Simulation summary

rev-vdW-DF2 gives an overlayer of N atoms on TiSi(210) (Si termination, b < c < a) (0.97 nm² surface supercell) (remark: the surface itself rearranges; the thin slab's top layer has slid) a work function at a coverage of 14.4 per nm² of 5.06 eV and an adsorbate Bader charge, averaged over the adlayer, at 14.4 adsorbates/nm² of -1.84 e.

DFT-PBEsol predicts that the clean α-MoO3(010) surface with an adsorbed Mo_2 cluster (not reacted with the substrate) (remark: the same calculation in r2SCAN+rVV10 missed its lab check; an atom lies within the surface) has an energy of the heaped or upright form less the flat-lying form of 0.62 eV.

LAK on r²SCAN geometries gives an O atom (bonded to 1 In and 3 Zn; 2.88 Å from the defect) at interstitial H (charge -1; as H on metal; nearest metals Zn at 1.6 Å, Zn at 1.7 Å, Zn at 2.6 Å, Zn at 2.6 Å and Zn at 2.8 Å) in amorphous indium zinc oxide with an atomic In:Zn ratio of 1:3 (remark: such values missed their lab check; a learned potential made the glass; usually not the lowest form at this charge; includes a lasting rearrangement of the glass) a ¹⁷O quadrupolar coupling constant C_Q of 1.23 MHz.

HISS gives Ta replacing Si in 4H-carborundum (space group P63mc, No. 186) (Si_k site, net magnetic moment 1 μB when the charge is 0 and 2 μB when it is -1) (remark: such values missed their lab check) a reorganization energy in charge state 0, from the optimized geometry of charge state -1 of 0.40 eV, a HR factor, q = 0, starting at the q = -1 geometry of 13, an effective vibrational quantum ħΩ at charge 0 along the generalized coordinate Q between charge states 0 and -1 of 26 meV, a reorganization energy in charge state -1, from the optimized geometry of charge state 0 of 0.36 eV, a HR factor, q = -1, starting at the q = 0 geometry of 12 and an effective vibrational quantum ħΩ at charge -1 along the generalized coordinate Q between charge states 0 and -1 of 24 meV.

r²SCAN+rVV10 predicts that the reaction Sn* + pyridine(g) → Sn(py)* (py = pyridine) at a top Sn atom (originally bonded to 6 F) on SnF4(001) slab (surface unit cell of 1.65 nm²) (remark: not checked against measurements) has a ligand-uptake reaction energy of -1.90 eV.

r²SCAN+rVV10 predicts that trimethyl(pyrrolidino)silane adsorbed on hydroxylated monoclinic HfO2(-111), with 2.3 terminal OH and 2.3 bridging OH per nm² (intact molecule, surface coverage 0.76 nm^-2) has a shortest N-Hf bond length between adsorbate and surface of 2.50 Å, a largest change in silicon-nitrogen bond length on adsorption of 0.101 Å and a largest change in carbon-nitrogen bond length on adsorption of 0.059 Å.

r²SCAN+rVV10 gives one CO molecule in standard-density a-SiO2 network prepared by the bond-switch technique (at rest in the deepest energy well of a single cell, centered 2.78 Å from the closest atom of the undisturbed matrix, with a closest contact of 2.89 Å between C and O) (remark: the glass is a bond-switching model) a maximum guest harmonic frequency in the frozen-host approximation of 2180 cm⁻¹, a harmonic vibrational frequency of the guest's 2nd highest mode with the glass atoms frozen of 160 cm⁻¹, a harmonic vibrational frequency of the guest's 3rd highest mode with the glass atoms frozen of 150 cm⁻¹, a 4th highest harmonic eigenfrequency of the guest with the glass immobilised of 140 cm⁻¹, a 5th highest harmonic eigenfrequency of the guest with the glass immobilised of 90 cm⁻¹ and a 6th highest harmonic eigenfrequency of the guest with the glass immobilised of 70 cm⁻¹.

DFT (LDA) predicts that anatase TiO2 with 5 Hf for Ti in 8 formula units (one quasi-random cell, stress-free, space group P2, the ideal anatase cell's axes a ≤ b) (remark: the same calculation in r2SCAN+rVV10 missed its lab check) has a soft-mode frequency (E ∥ a) of 245 cm⁻¹, a polar soft-mode frequency ωSM along b of 245 cm⁻¹, a soft-mode frequency along the c axis of 317 cm⁻¹, a soft-mode fraction of the ionic dielectric constant along a of 0.16, a soft-mode fraction of the ionic dielectric constant along b of 0.16 and a soft-mode fraction of the ionic dielectric constant along c of 0.41.